Simulation summary

With optB88-vdW, we obtain for Hf4ZrCo5 in P4/mmm a largest local spin magnetic moment μ_spin of 0.766 Bohr magnetons.